First-principles data

| Formula | Space group | Method | Volume in a learned potential, at its own relaxed structure [Å³ per atom] | Formation energy in a learned potential, at its own relaxed structures [eV per atom] | Energy above rivals in a learned potential, at its own relaxed structures [meV per atom] |
|---|---|---|---|---|---|
| Au4 Cs1 Th1 | P6/mmm, hexagonal | the learned potential PET-MAD, at its own relaxed structure and not DFT's | 29.08 | -0.591 | -2 |
| Ba1 C6 La2 | Fmmm, orthorhombic | the learned potential PET-MAD, at its own relaxed structure and not DFT's | 18.66 | -0.195 | 64 |